Computed values

r²SCAN predicts that SrLa2Pt (space group R-3m) has a (ρλ)_max (worst transport axis) of 28.5 ×10⁻¹⁶ Ω m² and a current spin polarisation P of 0.0 %.
r²SCAN gives Mg2Pd3Sn2 (space group R3m) a (ρλ)_max (worst transport axis) of 14.6 ×10⁻¹⁶ Ω m².